Simulation summary

According to ωB97M-V/C-PCM//B3LYP-D4, the aqueous cleavage of the Si-O bond of Si(OH)F2-OSiH3 (a cluster model of SiO2) by two HF (3 further explicit waters, etchant at 1 mol/L, its parts already together, associative path) (remark: this method missed its lab check) has a Gibbs energy barrier at 25 °C (largest rise from the reactants or any minimum reached first) of 50.1 kJ/mol and a log10 of the Eyring rate per bond in s⁻¹ (25 °C, 1 mol/L of preassociated etchant) of 4.0. At the PBE0-D3(BJ)/SMD//B3LYP-D4 level, aqueous Si-O scission with H3PO4 as the etching species (Si(OH)F2-OSiH3 cluster for SiO2) (plus 3 explicit H2O, etchant conc. 1 M, proceeding associatively) (remark: this method missed its lab check) shows a Gibbs energy barrier at 25 °C (largest rise from the reactants or any minimum reached first) of 49.0 kJ/mol and a log10 of the Eyring rate per bond in s⁻¹ (25 °C, 1 mol/L of etchant) of 4.2. At the ωB97M-V/C-PCM//B3LYP-D4 level, the combined attack of HF and H3O⁺ on a GaF2(H2O)-OGa(OH)2(H2O) cluster representing Ga2O3 with Ga–O bond rupture in aqueous medium (microsolvated by 3 additional H2O, c(preassociated etchant) = 1 mol/L, entering ligand first adds to the metal center) (remark: this method missed its lab check; the metal has fewer neighbors than in many solids, so may react far more easily than its film; the metal may hold too few waters; ωB97M-V's barriers on metals are below measured ones; forms with a further bridge, which can be much lower, were left out) shows a Gibbs energy barrier at 25 °C (largest rise from the reactants or any minimum reached first) of 46.0 kJ/mol and a log10 of the Eyring rate per bond in s⁻¹ (25 °C, 1 mol/L of preassociated etchant) of 4.7. According to PBE0-D3(BJ)/SMD//B3LYP-D4, the reaction of the OH⁻ anion with Si(OH)F2–OSiH3 (model compound for SiO2) that cleaves the Si–O linkage in water (plus 3 explicit H2O, etchant conc. 1 M, proceeding associatively) (remark: this method missed its lab check) has a Gibbs energy barrier at 25 °C (largest rise from the reactants or any minimum reached first) of 55.2 kJ/mol and a log10 of the Eyring rate per bond in s⁻¹ (25 °C, 1 mol/L of etchant) of 3.1. According to ωB97M-V/SMD//B3LYP-D4, the aqueous cleavage of the Si-O bond of SiF3-OAs(OH)2 (a cluster model of arsenic-doped oxide) by HF with H3O⁺ (3 further explicit waters, etchant at 1 mol/L, its parts already together, an alternative to the lowest path found, associative path) (remark: this method missed its lab check) has a Gibbs energy barrier at 25 °C (largest rise from the reactants or any minimum reached first) of 33.1 kJ/mol. According to ωB97M-V/C-PCM//B3LYP-D4, the aqueous cleavage of the Si-O bond of Si(OH)2F-OH by HF (3 further explicit waters, etchant at 1 mol/L, associative path) (remark: this method missed its lab check) has a Gibbs energy barrier at 25 °C (largest rise from the reactants or any minimum reached first) of 47.1 kJ/mol and a log10 of the Eyring rate per bond in s⁻¹ (25 °C, 1 mol/L of etchant) of 4.5. According to ωB97M-V/C-PCM//B3LYP-D4, the aqueous cleavage of the Si-Si bond of SiH3-SiH3 (a cluster model of silicon) by F⁻ with NH4⁺ (associative mechanism, not the lowest pathway located, 3 additional explicit waters, preformed etchant complex at 1 mol/L) (remark: this method missed its lab check; rough, as a constrained structure stands in for a saddle) has a Gibbs energy barrier at 25 °C (largest rise from the reactants or any minimum reached first) of 97.3 kJ/mol. At the r2SCAN-D4/SMD//B3LYP-D4 level, hydrolysis of the Si–N bond in the SiCN cluster model Si(OH)3-NHSi(CH3)3 by H2O in aqueous solution (3 additional explicit water molecules, pure water, associative pathway, not the lowest one found) (remark: this method missed its lab check; ωB97M-V's Si-N barriers are far below those from measured etch rates) shows a Gibbs energy barrier at 25 °C (largest rise from the reactants or any minimum reached first) of 70.4 kJ/mol. At the ωB97M-V/SMD//B3LYP-D4 level, HF attack on the phosphosilicate glass (PSG) model cluster Si(OH)3-OPO(OH)2 in water with rupture of the Si–O bond (plus 3 explicit H2O, etchant conc. 1 M, proceeding associatively) (remark: this method missed its lab check) shows a Gibbs energy barrier at 25 °C (largest rise from the reactants or any minimum reached first) of 34.2 kJ/mol, a log10 of the Eyring rate per bond in s⁻¹ (25 °C, 1 mol/L of etchant) of 6.8 and a log10 of the second-order Eyring rate constant per bond in L mol⁻¹ s⁻¹ (25 °C, dilute limit) of 8.2. According to ωB97M-V/C-PCM//B3LYP-D4, the aqueous cleavage of the Si-O bond of Si(OH)2-O in the ring Si(OH)2O(Si(OH)2O) (a cluster model of strained SiO2) by acid hydrolysis with H3O⁺ (3 further explicit waters, etchant at 1 mol/L, associative path) (remark: this method missed its lab check; the vibrations don't confirm a saddle; probably too high, as the hydronium must stay beside the bond) has a Gibbs energy barrier at 25 °C (largest rise from the reactants or any minimum reached first) of 54.0 kJ/mol and a log10 of the Eyring rate per bond in s⁻¹ (25 °C, 1 mol/L of etchant) of 3.3. At the DLPNO-CCSD(T)/CBS//B3LYP-D4 plus ωB97M-V/SMD solvation level, the aqueous cleavage of the B-O bond of B(OH)2-OPO(OH)2 (a cluster model of borophosphosilicate glass) by water (in neat water with 3 additional explicit waters, associative route) (remark: this method missed its lab check) shows a Gibbs energy barrier at 25 °C (largest rise from the reactants or any minimum reached first) of 22.6 kJ/mol and a log10 of the Eyring rate per bond in s⁻¹ (25 °C, in pure water) of 8.8. According to DLPNO-CCSD(T)/CBS//B3LYP-D4 plus ωB97M-V/SMD solvation, F⁻-induced scission of the Si-Cl bond of the halogen-etched Si model cluster Si(SiH3)3-Cl in water (plus 2 explicit H2O, etchant conc. 1 M, proceeding associatively) (remark: this method missed its lab check; rough, as its top isn't a saddle) has a Gibbs energy barrier at 25 °C (largest rise from the reactants or any minimum reached first) of 38.8 kJ/mol and a log10 of the Eyring rate per bond in s⁻¹ (25 °C, 1 mol/L of etchant) of 6.0. According to ωB97M-V/C-PCM//B3LYP-D4, Si nitride Si-N bond cleavage by OH⁻ (Si(OH)3-NHSiF3 cluster, aqueous phase) (plus 3 explicit H2O, etchant conc. 1 M, proceeding associatively) (remark: this method missed its lab check; a lower path may exist; ωB97M-V's Si-N barriers are far below those from measured etch rates) has a Gibbs energy barrier at 25 °C (largest rise from the reactants or any minimum reached first) of 83.5 kJ/mol and a log10 of the Eyring rate per bond in s⁻¹ (25 °C, 1 mol/L of etchant) of -1.8. At the ωB97M-V/SMD//B3LYP-D4 level, the splitting of the Si–N linkage of Si(OSiH3)2(NH2)-NHSiH3 (a molecular model of silicon oxynitride) by a molecule of HF in aqueous media (3 additional explicit H₂O, etchant at 1 mol L⁻¹, alternative pathway (associative) rather than the lowest found) (remark: this method missed its lab check; ωB97M-V's Si-N barriers are far below those from measured etch rates) shows a Gibbs energy barrier at 25 °C (largest rise from the reactants or any minimum reached first) of 69.4 kJ/mol. At the ωB97M-V/SMD//B3LYP-D4 level, the aqueous cleavage of the Si-O bond of Si(OH)2-O in the ring Si(OH)2O(Si(OH)2O)2 (a cluster model of strained SiO2) by acid hydrolysis with H3O⁺ (plus 3 explicit H2O, etchant conc. 1 M, proceeding associatively) (remark: this method missed its lab check; probably too high, as the hydronium must stay beside the bond) shows a Gibbs energy barrier at 25 °C (largest rise from the reactants or any minimum reached first) of 88.4 kJ/mol, a log10 of the Eyring rate per bond in s⁻¹ (25 °C, 1 mol/L of etchant) of -2.7 and a log10 of the second-order Eyring rate constant per bond in L mol⁻¹ s⁻¹ (25 °C, dilute limit) of -2.7. At the LC-ωPBE-D3(BJ)/SMD//B3LYP-D4 level, the aqueous oxidation of the Si-Si bond of SiH(GeH3)2-SiH3 (a cluster model of SiGe) by HO2⁻ (explicit solvation by 3 extra waters, 1 molar etchant, oxidation in more than one elementary step) (remark: this method missed its lab check) shows a Gibbs energy barrier at 25 °C (largest rise from the reactants or any minimum reached first) of 83.3 kJ/mol and a log10 of the Eyring rate per bond in s⁻¹ (25 °C, 1 mol/L of etchant) of -1.8.